{"formula": "amorphous In-Zn-O with In:Zn = 5:1", "case": "In atom (bonded to 6 O; 3.83 Å from the defect) at interstitial H (charge -1; as H on metal; nearest metals In at 1.9 Å, In at 2.0 Å, Zn at 2.7 Å, In at 3.2 Å and In at 3.4 Å)", "xc": "HSE06 on r²SCAN geometries", "remark": "such values missed their lab check, which had only other elements; a learned potential made the glass; usually not the lowest form at this charge; the sign means little, as η is near 1", "indium-115 quadrupolar coupling C_Q [MHz]": -80}
{"formula": "product adduct in the gas-phase ligand-exchange reaction of Al(C2H5)3 with SiCl(CH3)3 to give Al(C2H5)2Cl and Si(CH2CH3)(CH3)3", "case": "spin-zero state", "xc": "ωB97X-D3(BJ)", "r_Si–C (bond formed during the reaction) [Å]": 1.89, "Mayer bond order of the new Si–C bond made by the reaction": 0.99}
{"formula": "stibnite Sb2S3", "sg": "Pnma", "case": "Au on Sb's site, on the 4c site with 6 S neighbours at a mean 2.84 Å", "xc": "DD-RSH-CAM", "maximum stable charge state [e]": 2, "lowest thermodynamically stable charge state [e]": -2}
{"formula": "aluminium nitride", "case": "osmium substituting for aluminum (Os(Al)), charge -1, spin 1, about C3v symmetry, nucleus: N with 3 Al at 1.87 Å and 1 Os at 2.17 Å, 2.17 Å from the atom with the most spin", "xc": "r²SCAN on HSE06 geometries", "remark": "in a test radical the isotropic part was over 25% off the all-electron value", "isotropic part of the nitrogen-14 hyperfine tensor [MHz]": -0.23, "¹⁴N anisotropic hyperfine constant b (A∥ = a + 2b) [MHz]": -0.51}
{"formula": "hydroxylated m-HfO2(001) at a bridging OH coverage of 7.6 nm⁻²", "case": "surface O atom (bonded to 2 Hf, and to Al of the adsorbate; 0.2 Å below the adsorbate-free surface's top heavy atom) beside the adsorbed product of the step O-H* + AlCl3 → O-AlCl2* + HCl, surface concentration Γ = 0.95 nm⁻²", "xc": "PBEsol ΔSCF on r²SCAN+rVV10 geometries", "remark": "its lab check passed, but had no case like this; the product may have lower forms", "BE(O 1s) relative to E_vac of the surface prior to adsorption (single-line experimental calibration) [eV]": 535.85, "O 1s binding energy shift relative to the substrate peak [eV]": 0.44}
{"formula": "Ru atom dissolved interstitially in amorphous ZrSiO4", "case": "most stable site in each amorphous cell, cell-averaged", "xc": "PBEsol on r²SCAN geometries", "remark": "not checked against measurements; a learned potential made the glass; this method may prefer other sites", "ε(+4/+3) − E_v [eV]": 0.84}
{"formula": "oxygen vacancy with an added fluorine atom near the interface of orthorhombic Hf0.5Zr0.5O2(100) deposited on amorphous Al2O3", "case": "at a depth of 0.0 Å in amorphous Al2O3 from interface 1", "xc": "TASK", "remark": "one site in one model; a metastable level in HSE06; the same calculation in HSE06 missed its lab check", "Fermi energy, from the orthorhombic Hf0.5Zr0.5O2 VBM, at which charge states +1 and 0 are equally stable [eV]": 4.83, "Fermi energy, from the orthorhombic Hf0.5Zr0.5O2 VBM, at which charge states 0 and -1 are equally stable [eV]": 5.05}
{"formula": "bare h-La2O3(0001)", "case": "band of the symmetric C-H stretch of CH3 bonded to Si (3 modes per cell) at the reacting site after the step SiMe3(NMe2) → SiMe3* + NMe2*, cell area 1.2 nm²", "xc": "PBEsol", "remark": "such values missed their lab check in r2SCAN+rVV10; the product may have lower forms", "ω_harm (intensity-weighted mean) [1/cm]": 2898}
{"formula": "Rh(111) (clean surface)", "case": "Si atom (bonded to O and 3 C) of intact adsorbed SiMe3(OH), surface concentration Γ = 1.01 nm⁻²", "xc": "RPBE ΔSCF on r²SCAN+rVV10 geometries", "remark": "not checked against measurements; the hole is probably overscreened in this small cell", "core-level Si 2p3/2 binding-energy shift (relative to Si bonded to O and 3 C in gaseous SiMe3(OH), after adding the adsorbate-free surface's work function) [eV]": -0.35}
{"formula": "unmodified aluminum (111)", "case": "ordered monolayer of the carboxylic acid C11H5F17O2 (R-COOH → RCOO* + ½ H2, R = 1H,1H,2H,2H-perfluorodecyl), grafting density 2.9 molecules/nm², 1 per simulation cell", "xc": "r²SCAN+rVV10 on rev-vdW-DF2 geometries", "remark": "not checked against measurements", "work function of the bare surface [eV]": 4.13}
{"formula": "reduced-density amorphous InGaZnO4 (ρ = 5.53 g cm⁻³)", "case": "O atom (neighbours Ga at 1.91 Å (which has 4 O), Zn at 1.98 Å (4 O), Zn at 2.12 Å (4 O), Zn at 2.13 Å (5 O); 2.46 Å from the defect) at an O vacancy (charge +2; the missing O was bonded to 1 In, 1 Ga and 2 Zn; nearest metals Zn at 1.5 Å, Ga at 2.3 Å, In at 2.4 Å, Ga at 3.2 Å and Zn at 3.3 Å)", "xc": "LAK ΔSCF on r²SCAN geometries", "remark": "not checked against measurements; a learned potential made the glass; without the cell's charged background, about 0.2 eV higher per unit of positive charge", "O 1s chemical shift in binding energy, referenced to the average of all O sites in the defect-free film [eV]": 0.33}
{"formula": "(10-10)-oriented LaCl3 surface", "case": "reaction La* + 3 Cl* + 2 THF(g) → La vacancy + LaCl3(THF)2(g) at a top La atom (originally bonded to 8 Cl), 1.96 nm² surface cell", "xc": "rev-vdW-DF2//r²SCAN+rVV10", "remark": "not checked against measurements", "overall reaction energy per atom removed [eV]": 2.24}
{"formula": "bare InP(110) following bromine adsorption, 5.4 × 10¹⁴ cm⁻² Br added", "case": "1.47 nm² surface cell", "xc": "rev-vdW-DF2//r²SCAN+rVV10", "remark": "a rebuilt layer, which a real surface needn't reach; r2SCAN+rVV10 missed its lab check on level shifts", "vacuum level shift relative to the unmodified surface, referenced to the electrostatic potential deep in the slab [eV]": 1.20}
{"formula": "gaseous Pt(OH)(dmap)", "case": "name: (1-dimethylamino-2-propoxo)(hydroxo)platinum", "xc": "binary-encounter-Bethe (BEB) theory on G0W0 levels//ωB97X-D3(BJ)", "remark": "not checked against measurements", "total EI cross section (8 eV) [Å²]": 0.0275, "total EI cross section (10 eV) [Å²]": 0.910, "total EI cross section (12 eV) [Å²]": 2.33, "total EI cross section (15 eV) [Å²]": 5.20, "total EI cross section (20 eV) [Å²]": 11.1, "total EI cross section (30 eV) [Å²]": 19.6}
{"formula": "a single H adatom on bare CoSi2(111), ending in a Si-Co-Si trilayer", "xc": "r²SCAN+rVV10", "shortest distance to an Si atom at the transition state of the lowest-barrier hop [Å]": 1.51, "height h at the TS of the most favorable hop, above the top atom of the clean surface [Å]": 1.32, "net atomic charge from Bader analysis at the saddle of the easiest hop [e]": -0.60, "size of the adatom's Hirshfeld spin moment at the activated state of the easiest hop [Bohr magnetons]": 0.00}
{"formula": "N on O's site in amorphous In-Ga-Zn oxide (In:Ga:Zn = 3:1:1)", "case": "at an O site originally bonded to Zn at 1.92 Å, In at 2.06 Å, In at 2.08 Å", "xc": "HISS", "remark": "a learned potential made the glass; not checked against measurements, and a related check on crystals missed; a single hole may be bound too weakly; one site in one model; includes a lasting rearrangement of the glass", "effective two-electron correlation energy (U_eff) [eV]": 0.21}
{"formula": "NiAl3", "sg": "Pnma", "case": "cementite-type structure, axes c < a < b, in tension along [010], other stresses relaxed", "xc": "r2SCAN", "remark": "past the first instability in r2SCAN", "effective elastic modulus of the slowest sound wave at tensile strain ε = 12.5% [GPa]": -6.3}
{"formula": "α-cristobalite SiO2(101) at 4.9 NH2/nm²", "case": "etch step (*O)SiF3 + HF(g) + HF(g) → *OH + HF(g) + SiF4(g) (HF breaking the last Si-O back bond, with a second HF as the proton's relay; once the site has reacted with 2 HF), 1.63 nm² surface cell", "xc": "RPBE//r²SCAN+rVV10", "remark": "not checked against measurements; a proton is already shared or passed in the adsorbed state; other bonds change too; the surface is metastable, as it has a lower form", "combined adsorption energy E_ads of both molecules in the pre-reaction complex (negative if favourable) [eV]": -0.69}
{"formula": "the reactant complex of the gas-phase ligand exchange Ir(hfac)(CO)2 + AlCl3 → IrCl(CO)2 + Al(hfac)Cl2", "case": "singlet; hfac: hexafluoroacetylacetonate", "xc": "r²SCAN-D4//ωB97X-D3(BJ)", "remark": "not checked against measurements", "enthalpy relative to the separated reactants at 298 K [kJ/mol]": -52.2}
{"formula": "gaseous Ru(PF3)4", "case": "name: tetrakis(trifluorophosphine)ruthenium", "xc": "binary-encounter-Bethe (BEB) theory on G0W0 levels//ωB97X-D3(BJ)", "remark": "not checked against measurements", "maximum total electron-impact ionization cross section [Å²]": 29.3, "energy of the electron-impact ionisation cross-section maximum [eV]": 104}
{"formula": "amorphous Ga-Zn-O with Ga:Zn = 1:2", "case": "Zn atom (bonded to 4 O at 1.92 to 2.10 Å) (the lower in coupling of 2 such), quenched structure 6, no defects", "xc": "HSE06 on r²SCAN geometries", "remark": "such values missed their lab check; a learned potential made the glass", "⁶⁷Zn quadrupole coupling constant (C_Q) [MHz]": -12.5}
{"formula": "m-zirconium(IV) oxide", "case": "carbon–scandium complex (C(O)–Sc(Zr)), charge 0, spin 1/2, on the O site with 3 Zr at a mean 2.09 Å, about C1 symmetry, nucleus: C with 1 O at 1.41 Å, 3 Zr at 2.22 to 2.81 Å and 1 Sc at 2.30 Å, part of the defect and with the most spin", "xc": "PBEsol on HSE06 geometries", "remark": "this charge is never the stable one", "isotropic HFCC for ¹³C [MHz]": 52.1, "b(¹³C) (where A∥ = a + 2b) [MHz]": 52.2, "spin density integrated over the atom's Voronoi cell [electrons]": 0.572}
{"formula": "interstitial H near the nitrided SiO2/4H-SiC(11-20) interface", "case": "2.1 Å into the amorphous SiO2 from interface 1, bonded to 1 N at charge +1, bonded to 1 Si at charge -1, Fermi level at the VBM of 4H-SiC, against H2 molecules", "xc": "HSE06", "remark": "one site in one model; its depth differs with its charge; not checked against measurements", "formation energy (q = +1) [eV]": -1.54}
{"formula": "beta-gallium sesquioxide", "sg": "C2/m, monoclinic", "case": "iron–hafnium complex (Fe(Ga)–Hf(Ga)), charge +1, spin 5/2, on the Ga site with 6 O at a mean 2.00 Å and the Ga site with 6 O at a mean 2.00 Å, about C1 symmetry, nucleus: Ga with 4 O at 1.83 to 1.86 Å, 3.29 Å from the atom with the most spin", "xc": "HSE06", "remark": "the isotropic part lacks core polarization", "isotropic hf interaction constant a of ⁶⁹Ga [MHz]": 5.35, "dipolar hyperfine coupling T(⁶⁹Ga) (A∥ = A_iso + 2T) [MHz]": 0.83}
{"formula": "decomposition of SiBrI3* into SiBrI2* and I* over Si/Ti-terminated TiSi2(131) in the C54 phase (lattice constants ordered a < b < c)", "xc": "r²SCAN+rVV10//rev-vdW-DF2", "remark": "the same calculation in rev-vdW-DF2 missed its lab check; it probably has a faster way to split; an earlier saddle may be higher; a reactant or product has no intact minimum; further bonds break past the saddle", "E_a,app (from the gas-phase reactant) [eV]": -3.02}
{"formula": "O vacancy holding one H in amorphous In-Sc oxide (In:Sc = 5:1)", "case": "E_F at the CBM, chemical potentials referenced to ½O2 and ½H2", "xc": "HISS", "remark": "a learned potential made the glass; not checked against measurements; some of its traps are shallow in r2SCAN, and may ionise in a larger cell; at some sites another trap is over 1 eV lower", "σ(E_f) over sites, q = -1 [eV]": 0.55}
{"formula": "aluminum monophosphide", "sg": "F-43m, cubic", "case": "F interstitial at the P-core 30° Shockley partial dislocation, Burgers vector 1/6⟨112⟩, line along ⟨110⟩, glide plane (111), core structure: glide set, with its core atoms paired along the line, one defect per 15.5 Å of line", "xc": "dielectric-dependent r²SCAN hybrid on r²SCAN geometries", "remark": "the same calculation in r2SCAN missed its lab check in Si; includes the potential of a charged line, which depends on the cell", "binding energy to the dislocation in charge state -1 (positive = attractive) [eV]": 1.39}
{"formula": "a free-standing (001) film of 6 cation layers cut from monoclinic (P21/c) Hf0.5Zr0.5O2", "case": "Hf and Zr in alternate planes, 2×1 cell, bare, doped with 1 Ta for Hf and 1 N for O per 53 Å² cell, dopants in the middle layers", "xc": "PBEsol on r²SCAN+rVV10 geometries", "remark": "not checked against measurements; its sign can depend on which middle layer the dopants took", "vacuum-level step of the doped film minus that of the undoped film (each as the originally higher-level face minus the other) [eV]": 0.20}
{"formula": "N vacancy close to the SiO2/Al0.25Ga0.75N interface for the two polar orientations of Al0.25Ga0.75N", "case": "0.7 Å into the Al0.25Ga0.75N from interface 2, the N face, (000-1), of Al0.25Ga0.75N against SiO2, at a site bonded to 1 Al + 2 Ga + 1 Si", "xc": "HISS", "remark": "one site in one model; the defect moves or rebonds away from this site; the same calculation in HSE06 missed its lab check", "E(+1/0) − E_V, with E_V of Al0.25Ga0.75N [eV]": 4.11, "E(0/-1) − E_V, with E_V of Al0.25Ga0.75N [eV]": 4.42}
{"formula": "Ru(0001), with a quarter layer of O in hcp hollows (2×2)", "case": "surface O atom (bonded to 3 Ru, and to In of the adsorbate; 0.1 Å above the adsorbate-free surface's top heavy atom) beside the adsorbed product of the step InMe3 → InMe2* + Me*, coverage 0.99 per nm²", "xc": "PBEsol ΔSCF on r²SCAN+rVV10 geometries", "remark": "its lab check passed, but had no case like this; the product may have lower forms", "O 1s core-level binding energy relative to E_F (calibrated against one experimental peak) [eV]": 530.94}
{"formula": "Sn on Ga's site with added H near the interface of amorphous HfO2 on amorphous InGa3Zn2O8", "case": "1.2 Å into the amorphous InGa3Zn2O8 from interface 1", "xc": "HSE06", "remark": "one site in one model; includes a wider rearrangement of the stack; not checked against measurements", "E_b(H) at constant q = +1 (vs. free H atom, E_b > 0 means bound) [eV]": 1.14, "dissociation energy for release of a free H atom, E_F = E_VBM of a-InGa3Zn2O8 [eV]": 5.78, "binding energy of H relative to a free H atom (positive if bound), Fermi level at midgap of amorphous InGa3Zn2O8 [eV]": 4.35, "binding energy of H relative to a free H atom (positive if bound), Fermi level at the CBM of amorphous InGa3Zn2O8 [eV]": 2.92}
{"formula": "amorphous Ga-Zn oxide (Ga:Zn = 2:1)", "case": "O atom (bonded to 3 Ga at 1.86 to 1.91 Å), defect-free, quenched sample 7", "xc": "HSE06 on r²SCAN geometries", "remark": "such values missed their lab check; a learned potential made the glass", "¹⁷O QCC (C_Q) [MHz]": 5.27}